α-cristobalite SiO2(101) with 4.9 single silanols per nm², reaction O-H* + Si(OEt)4 + H2O → O-Si(OEt)3* + EtOH + H2O (first ligand exchange), 1.63 nm² cell by r2SCAN+rVV10 → lower limit of the transition-state imaginary vibrational frequency 873 cm^-1
decomposition of SiH3N(CH3)2* to SiH2N(CH3)2* + H* over silicon-terminated TaSi2(10-12) with preadsorbed iodine (6.5 atoms/nm²), in-plane cell area 1.53 nm² by RPBE//rev-vdW-DF2 (remark: the surface itself rearranges; the search may have missed a lower arrangement of the layer; it binds differently on the clean surface) → ΔETS relative to the clean surface (gas-phase reference for both) 3.69 eV
rutile GeO2 (P42/mnm), Au on Ge's site, charge 0, spin 1/2, about C2h symmetry, nucleus: O with 2 Ge at 1.82 to 1.84 Å and 1 Au at 2.10 Å, 2.1 Å from the atom with the most spin, mean of 2 alike by HSE06 → a_iso(¹⁷O) -105 MHz, ¹⁷O dipolar hyperfine coupling T (A∥ = a_iso + 2T) -34.3 MHz, ¹⁷O CQ 8.58 MHz, quadrupolar asymmetry parameter ηQ 0.27, integrated spin magnetization in the atom's Voronoi volume 0.198 electrons, s contribution to the site's PAW-sphere spin magnetisation 0.013 electrons
gas-phase dissociative electron attachment e⁻ + SbCl2(NEt2) → SbCl(NEt2)⁻ + Cl by PBE0-D3(BJ)//ωB97X-D3(BJ) (remark: not checked against measurements) → 0 K thermochemical limit for the reaction 2.02 eV